Computed values

According to PET-OMat-S (machine-learned potential), the Zr-Ni-Cu-Al compound ZrNiCuAl (F-43m, #216) has an enthalpy of formation of -0.51 eV atom⁻¹.
At the DFT-r2SCAN level, a two-dimensional (2D) nanosheet of scandium indium telluride ScInTe3 (Cmc21, #36) (2 layers) shows a hole conductivity effective mass (directional harmonic mean) of 0.241 m0.
At the DFT-r2SCAN level, a (001) slab of Mg-Rh-Ga compound Mg5Rh4Ga2 (P-1, #2) (22.4 Å film) shows a vacuum work function of 4.36 eV.
At the DFT (LDA) level, Cl on the Se site (site 2 of 8) in ordered PtSe1.6Te0.4 (P3m1, #156) (1 in 32) shows an electronic DOS in a window of about ±0.4 eV centered on the Fermi energy of 0.352 states/eV per atom.
At the DFT-r2SCAN level, a (100) slab of Ta-Nb compound TaNb6 (I4/mmm, #139) (8.2 Å film) shows a γ_surf of 2.47 J m⁻².
At the DFT-PBEsol level, Pt on the Ge site in β-Ge3N4 (1 in 12) shows a calculated maximum gap around the Fermi energy of 0.437 eV and a calculated gap between the highest occupied and lowest unoccupied levels of 0.437 eV.
At the PET-OMat-S+D3(BJ) (machine-learned potential) level, a neutral N monovacancy in pyrite-type N2Sn (24-atom cell, Sn-rich) shows an energy of formation of 1.32 eV.
At the DFT-HSE06 level, a neutral Te-on-Cd antisite (site 2 of 2) in beryllium cadmium zinc telluride BeCd2Zn5Te8 (R3m, #160) (48-atom cell) shows a mean radial displacement of the defect's first coordination shell (positive outward) of 0.115 Å and a largest displacement of a host atom of 0.576 Å.
At the DFT-HSE06 level, a neutral interstitial H atom in Ti-Ru-Al compound Ti2RuAl3 (P63/mmc, #194) (36-atom cell, from the pure elements) (remark: doubtful: it includes the strain energy of another functional's geometry) shows an energy of formation of -0.18 eV.
According to MACE-MPA-0 (machine-learned potential), a neutral O vacancy (next to 1 Ge, 1 Hf and 1 Sn) in HfSnGe2O8 (C2/m) (36-atom cell, from the pure elements) has an energy of formation of 4.07 eV.
At the mTASK level, a neutral Co-on-Si antisite (site 2 of 3) in cobalt tungsten silicide Co2WSi3 (P-4m2, #115) (24-atom cell) (remark: doubtful: the moment doesn't fit the electron count, so bands are partly filled on this k-mesh) shows a total magnetization of the cell of 3.273 Bohr magnetons and a largest single-site spin moment (m_max) of 2.218 Bohr magnetons.
At the DFT-HSE06 level, P on the Te site (site 1 of 6) in magnesium cadmium mercury telluride MgCd3Hg2Te6 (P1, #1) (1 in 12) (remark: doubtful: it includes the strain energy of another functional's geometry) shows a substitution energy of 2.08 eV.
At the DFT-PBEsol level, Fe substituting for Au in AuAl (Pnma) (12.5% Fe) (remark: doubtful) shows a total magnetization of the cell of 1.168 Bohr magnetons.
According to DFT (LDA), Au on the Al site in aluminum boride AlB2 (P6/mmm, #191) (12.5% Au) has an electronic DOS in a window of about ±0.4 eV centered on the Fermi energy of 0.152 states/eV per atom.
According to SOGGA, ZrTi2Sn2S10 (C2/m) has an electron effective mass m* of 0.58 m0.
According to DFT-r2SCAN, Rh on the Co site (site 5 of 6) in Ru-Co-Cu compound Ru3Co6Cu5 (P3m1, #156) (5.56% Rh) (remark: doubtful) has a total magnetization of the cell of 32.35 Bohr magnetons.
According to r2SCAN+rVV10, a (110) slab of W-Cr compound W3Cr2 (P4/mmm, #123) (6.4 Å film) (remark: doubtful: it includes the strain energy of another functional's geometry) has a γ_surf of 3.90 J m⁻².
At the PET-MAD-S 1.6+D3(BJ) (machine-learned potential) level, HgZnCd2S4 (Amm2) shows a VRH shear modulus G of 16.82 GPa, an aggregate Young's modulus Y (VRH) of 46.35 GPa, a Γ-point frequency of the computational cell's topmost phonon branch of 317.1 cm-1, a mixing enthalpy with respect to Amm2 HgZn3S4 and Amm2 HgCd3S4 of 11.21 meV/atom, a νH of 0.378 and a polycrystalline P-wave velocity of 3.972 km s⁻¹.
According to MS-PBEl, a (010) slab of B2CY (Pbam, #55) (10.2 Å film) has a calculated band gap of 0.00 eV.
At the rev-vdW-DF2 level, a neutral Pt-on-Se antisite (site 1 of 4) in Pt4SSe4Te3 (Pm, #6) (24-atom cell, from the pure elements) (remark: doubtful: it includes the strain energy of another functional's geometry) shows an energy of formation of 1.10 eV.
According to HISS, the (0001) surface of RuRh3 (P63/mmc) (6.5 Å film) has a calculated band gap of 0.00 eV.
At the HSE12s level, the Ir-Rh-Co compound Ir5Rh4Co (P4/mmm, #123) shows an electronic DOS in a window of about ±0.4 eV centered on the Fermi energy of 0.718 states/eV per atom, a spin polarization around the Fermi energy of -1.83 % and a largest single-site spin moment (m_max) of 2.548 Bohr magnetons.
At the OFR2 level, the scandium ruthenium cobalt carbide ScRuCo2C (P4/mmm, #123) shows an electronic DOS in a window of about ±0.4 eV centered on the Fermi energy of 0.475 states/eV per atom, a spin polarization around the Fermi energy of -29.52 % and a largest single-site spin moment (m_max) of 0.598 Bohr magnetons.
At the DFT-r2SCAN level, CuMgO4Si (Imma, #74) shows a volume per atom of 9.6 Å^3/atom.